Simulation summary

Compound & Space group & System & Theory & Average outward displacement of the defect's nearest neighbors [Å] & Largest displacement of a host atom [Å] \\
\hline
cadmium indium selenide & P$\bar{4}$2m & neutral Se-site vacancy (V$_\text{Se}$), 28-atom cell & r2SCAN & -0.115 & 0.544 \\
HfO$_8$Ti$_2$Zr & Pm & neutral O-site vacancy (V$_\text{O}$) (site 8 of 8), 24-atom cell & PBEsol & 0.030 & 0.192 \\
hcp Mg & P63/mmc & neutral Mg vacancy, 36-atom cell & r2SCAN & -0.017 & 0.022 \\
Ag3In & P-3m1 & neutral In vacancy, 36-atom cell & r2SCAN & -0.057 & 0.101 \\
AsIn$_4$Sb$_3$ & P$\bar{4}$3m & neutral As on the Sb site (As$_\text{Sb}$), 32-atom cell & PBE & -0.138 & 0.138 \\
AsIn$_3$NP & P3m1 & neutral N-site vacancy (V$_\text{N}$), 24-atom cell & r2SCAN & 0.015 & 0.520 \\
hexagonal trisodium bismuthide & P6$_3$/mmc & neutral Bi-site vacancy (V$_\text{Bi}$), 24-atom cell & r2SCAN & 0.169 & 0.186 \\
Bi$_2$GeSb$_2$Te$_7$ & P3m1 & neutral Bi on the Sb site (Bi$_\text{Sb}$) (site 1 of 2), 36-atom cell & rev-vdW-DF2 & 0.050 & 0.067 \\
Hf$_3$O$_8$Sn & Immm & neutral Hf-site vacancy (V$_\text{Hf}$) (site 2 of 2), 24-atom cell & r2SCAN & 0.208 & 0.585 \\
HgSSeZn & P3m1 & neutral Se on the S site (Se$_\text{S}$), 36-atom cell & PBEsol & 0.091 & 0.091 \\
Heusler GeNi$_2$Zn & - & neutral Ni on the Zn site (Ni$_\text{Zn}$), 32-atom cell & r2SCAN & 0.011 & 0.053 \\
C$_2$HfTi & R$\bar{3}$m & neutral Ti-site vacancy (V$_\text{Ti}$), 28-atom cell & PBEsol & 0.096 & 0.102 \\